- germanium [P4_32_12, no. 96]: GFN1-xTB (tight binding) theoretical maximum bandgap in the neighbourhood of the Fermi energy 0.524 eV, theoretical electronic gap between occupied and empty levels 0.524 eV
- ZnCdMg6O8 [Cmmm, no. 65], V_O[0] (next to 2 Cd, 2 Mg and 2 Zn), calculated in a cell of 32 atoms: hybrid DFT (HSE06) theoretical maximum bandgap in the neighbourhood of the Fermi energy 2.375 eV, theoretical electronic gap between occupied and empty levels 2.375 eV
- germanium diselenide [I-42d, no. 122]: TPSSh theoretical maximum bandgap in the neighbourhood of the Fermi energy 2.436 eV, theoretical electronic gap between occupied and empty levels 2.436 eV; vs experiment: GeSe2 (amorphous): optical gap = 2.1 eV (298 K)
- GaIn2Sc2N5 [R-3m, no. 166], In_Sc[0], calculated in a cell of 30 atoms: hybrid DFT (HSE06) theoretical maximum bandgap in the neighbourhood of the Fermi energy 2.772 eV, theoretical electronic gap between occupied and empty levels 2.772 eV
- SnSrP2O8 [P-3, no. 147], V_O[0] (2-fold site), calculated in a cell of 36 atoms: evGW@r²SCAN theoretical maximum bandgap in the neighbourhood of the Fermi energy 7.330 eV, theoretical electronic gap between occupied and empty levels 7.330 eV; vs experiment: undoped SnSrP2O8 (phase not stated): optical gap = 3.76 eV (UV absorption edge, UV-Vis absorption)
- Rb2PdBr4Cl2 [I4/mmm], neutral Cl vacancy, 36-atom cell: hybrid DFT (HSE06) theoretical maximum bandgap in the neighbourhood of the Fermi energy 1.241 eV, theoretical electronic gap between occupied and empty levels 1.241 eV, net spin magnetization integrated over the cell 1 μ_B, max. atomic spin moment m_s 0.515 μ_B
- ZnCdMgO3 [P-4m2, no. 115], V_Zn[0], calculated in a cell of 48 atoms: DFT (r2SCAN) theoretical maximum bandgap in the neighbourhood of the Fermi energy 0.688 eV, theoretical electronic gap between occupied and empty levels 0.245 eV
- β-magnesium silicide: N12-SX theoretical maximum bandgap in the neighbourhood of the Fermi energy 0.377 eV, theoretical electronic gap between occupied and empty levels 0.377 eV; vs experiment: band gap = 0.77 eV (antifluorite, 0 K)